First-principles data

When an O atom (neighbours Ga at 1.80 Å (which has 4 O), Ga at 1.95 Å (5 O), Ga at 2.12 Å (4 O); 2.65 Å from the defect) at an O vacancy holding one H (charge 0; as H on metal; the missing O was bonded to 1 In and 2 Ga; nearest metals Ga at 1.8 Å, Ga at 2.2 Å, In at 2.2 Å, Ga at 2.9 Å and Ga at 3.3 Å) in a-In-Ga-O (cation ratio In:Ga = 1:5) is calculated with LAK on r2SCAN geometries (remark: not checked against measurements; a learned potential made the glass; it may ionize in a larger cell; this form is never the stable one in HSE06), the isotropic component of the ¹⁷O hyperfine tensor is -34.1 MHz, the smallest-magnitude principal value of the ¹⁷O hyperfine tensor is -26.7 MHz, the intermediate-magnitude ¹⁷O A-tensor principal component is -26.9 MHz and the largest-magnitude principal value of the ¹⁷O hyperfine tensor is -48.8 MHz.